Q: What does r²SCAN+rVV10 give for Ga substituting for Pb (site 2 of 3) in Pb3Sn2HgTe6 in Pm (1 in 6)?
A: The substitution energy E_sub is 0.80 eV.

Q: What does r²SCAN+rVV10 give for Nb substituting for Sb (site 2 of 2) in hexagonal GeSb4Te7 in P-3m1 (1 in 16)?
A: The total magnetic moment per cell is 2 Bohr magnetons and the largest local magnetic moment (spin contribution) is 1.543 Bohr magnetons.

Task: estimate the r²SCAN result for Ga5SbAs2Se3 in Pmm2.
Answer: V/N 25.2 Å³/atom

Q: What does GGA-PBEsol give for substitutional lutetium on the silver site (Lu_Ag) in chalcopyrite silver gallium ditelluride (1-in-8 replacement) (remark: doubtful)?
A: The substitution energy E_sub is -0.32 eV.